Computed values

Q: What does r2SCAN-D4//ωB97X-D3(BJ) give for the gas-phase reaction InF$_{3}$ + PH$_{3}$ → In(PH$_{2}$)F$_{2}$ + HF?
A: The enthalpy of reaction at 298 K is -32.8 kJ mol⁻¹.

Q: What does transition-state theory with Eckart tunneling on PW6B95-D3(BJ)//ωB97X-D3(BJ) give for Rh(hfac)(CO)$_{2}$ + H$_{2}$O → RhH(hfac)(OH)(CO)$_{2}$ (gas phase, oxidative addition) (hfac: hexafluoroacetylacetonate) (remark: the same calculation in ωB97M-V missed its lab check on rates; may be far slower at low pressure)?
A: The log10 rate constant (cm3 molecule-1 s-1, 100 °C, high-P limit) is -38.9, the log10 rate constant (cm3 molecule-1 s-1, 200 °C, high-P limit) is -33.4, the log10 rate constant (cm3 molecule-1 s-1, 300 °C, high-P limit) is -29.8 and the log10 rate constant (cm3 molecule-1 s-1, 400 °C, high-P limit) is -27.2.

Task: estimate the HSE06 on r2SCAN geometries result for Si$_{3}$Ge (space group P-4m2) in which In replaces 3.12% of the Ge atoms (3.8×10²⁰ cm⁻³) (ordered alloy, periodic dopants in charge state q = 0, undoped lattice parameters from r2SCAN, w/o SOC) (remark: not checked against measurements).
Answer: E$_{VBM}$ − E$_{F}$ (pristine host, rigid bands, equal hole concentration) 0.180 eV and Fermi-level density of states N(E$_{F}$) for the same number of holes in rigid host bands 3.4e+21 per eV per cm³

Task: estimate the CCSD(T)//ωB97X-D3(BJ) result for the gas-phase dissociation GeEt4 → GeEt3 + C2H5 (remark: not checked against measurements).
Answer: bond strength (BDE, 0 K) 3.34 eV

Task: estimate the DD-PBE0 on HSE06 geometries result for the complex formed by a fluorine dopant on an oxygen site and a lanthanum dopant on a zirconium site in m-zirconia (charge +1, spin 1/2, on the O site with 3 Zr at a mean 2.09 Å, about C1 symmetry, nucleus: La with 6 O at 2.29 to 2.44 Å and 1 F at 2.32 Å, part of the defect, 2.36 Å from the atom with the most spin) (remark: a lower, rearranged state exists).
Answer: local spin population from Voronoi analysis 0.024 electrons

Task: estimate the HSE06+D3(BJ)//r2SCAN+rVV10 result for a single Mg atom adsorbed on clean AlN(10$\bar{1}$0) (remark: the same calculation in r2SCAN+rVV10 missed its lab check on metal adatoms).
Answer: E$_{b}$ of the adatom relative to the free atom (negative = bound) -1.557 eV

Task: estimate the DD-r2SCAN result for the complex formed by a chlorine dopant on a carbon site and a vacancy on the silicon sublattice in 4H-silicon carbide (lowest-energy configuration for each charge state) (remark: not checked against measurements).
Answer: relaxation volume of the defect with charge -1, electron chemical potential at the VBM 7.9 Å³, Ω$_{rel}$ for q = -1 with E$_{F}$ at the conduction-band minimum 7.5 Å³, dE_f/dε_∥ ((001) biaxial strain, tension positive, charge state -1, E$_{F}$ = E$_{VBM}$) -159 meV/%, rate of change of the formation energy with uniaxial-stress tensile strain along [100], q = -1, Fermi energy at the valence band edge, lowest value over orientations -113 meV/% and max ∂E$_{form}$/∂ε for [100] uniaxial stress, tension positive, maximum taken over orientations, charge state q = -1, ε$_{F}$ = VBM -38 meV/%

Q: What does r2SCAN+rVV10 give for rock salt AlN with Ga on 4.17% of the cation sites and Lu on 4.17% of the cation sites (stress-free, one quasi-random Al44Ga2Lu2N48 cell)?
A: The average Bader charge per Al atom is 2.54 e, the average Bader charge per Lu atom is 1.94 e, the average Bader charge per Ga atom is 1.78 e and the average Bader charge per N atom is -2.48 e.

Task: estimate the PBEsol result for Bi_Cu at the fcc Cu Σ9 (221)[1$\bar{1}$0] symmetric tilt grain boundary (boundary decorated with one Bi atom per 0.39 nm², elongated along its normal at 0 K with the cross-section held fixed, bicrystal cell of 80 sites, smallest width 5.1 Å, interboundary distance 12 Å) (remark: not checked against measurements; a rearranged structure's, as it gave way in part first, so it may depend much on the loading steps; usually a few % past an instability).
Answer: ideal tensile strength (maximum normal stress) 15.2 GPa

Q: What does rev-vdW-DF2 give for the band of the Si-O stretch of OH bonded to Si (mixed with the motion of the slab's own bonds; bend of OH bonded to Si; the higher in wavenumber of 2 such; 4 modes per cell) at the reacting site after the step O-H* + MoCl5 → O-MoCl4* + HCl on hydroxylated (101) face of α-cristobalite SiO$_{2}$ with 4.9 OH nm⁻² present as single silanols (1.6 nm² supercell) (remark: such values missed their lab check in r2SCAN+rVV10; the product may have lower forms)?
A: The intensity-weighted band centre (harmonic) is 953 cm^-1.

Task: estimate the r2SCAN ΔSCF on r2SCAN+rVV10 geometries result for a Ta atom (bonded to 4 N, and to O of the surface) of intact adsorbed Ta(NtBu)(NEt2)3 on non-crystalline Al$_{2}$O$_{3}$ carrying 7.2 OH per nm² of surface (surface concentration Γ = 0.45 nm⁻²) (remark: its lab check passed, but had no case like this; one small patch, and a learned potential made the glass; the surface is metastable, as it has a lower form; its calibration, in a metal, may not carry over; at best metastable, as a reacted form is lower; less sure for a transition metal in a compound).
Answer: binding energy E$_{b}$ of the tantalum 4f7/2 level with respect to the vacuum level of the surface without adsorbates (calibrated to one measured line) 28.76 eV

Q: What does PBEsol ΔSCF on r2SCAN+rVV10 geometries give for an F atom (in C5HF6O2; bonded to C; one of 6 alike) of reacted hexafluoroacetylacetone (enol) (split into C5HF6O2 (on Zn) and H (on O)) on fluorinated wurtzite ZnO(10-10), with 11.9 F per nm² (coverage 0.75 per nm²) (remark: not checked against measurements; the surface is metastable, as it has a lower form; other products may be lower)?
A: The F 1s chemical shift relative to F bonded to C in gas-phase Hhfac, mean over 6 alike atoms is -0.65 eV.

Q: What does optB88-vdW//rev-vdW-DF2 give for an atom of iodine bound to the aluminum-terminated (110) face of Al$_{3}$Ti already covered with 5.7 Al(CH$_{3}$) units per square nanometer (1.4 nm² surface supercell) (remark: the same calculation in rev-vdW-DF2 missed its lab check on clean surfaces; the layer has a lower arrangement that the search missed; the search may have missed a lower arrangement of the layer)?
A: The binding energy to the surface (negative if bound) is -2.85 eV and the adsorption energy penalty vs. the clean surface (positive = weaker binding) is -0.13 eV.

Task: estimate the transition-state theory on RPBE result for a single Hf adatom at an A step (with a square microfacet) of Ni(111) (remark: the same calculation in r2SCAN+rVV10 missed its lab check on barriers; the prefactor is assumed, and may be tenfold off; only a scale, as the barrier is under 3 kT).
Answer: per-path rate constant for interlayer exchange down the step at 400 °C 1.5e+11 s⁻¹

Task: estimate the HSE06 on r2SCAN geometries result for an O atom (of a hydroxyl; neighbours Ga at 1.84 Å (which has 4 O), Ga at 1.88 Å (4 O); H at 0.996 Å; 1.0 Å from the defect) at interstitial H (charge -1; as a hydroxyl; nearest metals Ga at 2.4 Å, Ga at 2.5 Å, Zn at 2.8 Å, Ga at 2.8 Å and Zn at 3.3 Å) in amorphous GaZnO_x (Ga/Zn = 1/2) (remark: such values missed their lab check; a learned potential made the glass; it may ionize in a larger cell; metals trap two of the electrons, and in HSE06 such forms are almost never as stable as charge +1; includes a lasting rearrangement of the glass).
Answer: NQCC C_Q for ¹⁷O 7.21 MHz and asymmetry η$_{Q}$ of the quadrupole coupling tensor 0.49

Task: estimate the r2SCAN+rVV10//rev-vdW-DF2 result for Rh(C2H4)2(acac) adsorbed on Rh(211) precovered with 5.6 CH3 per nm² (1.78 nm² cell, acac: acetylacetonate) (remark: the same calculation in rev-vdW-DF2 missed its lab check on clean surfaces; the slab's lower magnetic state isn't used).
Answer: binding energy to the surface (negative if bound) -1.57 eV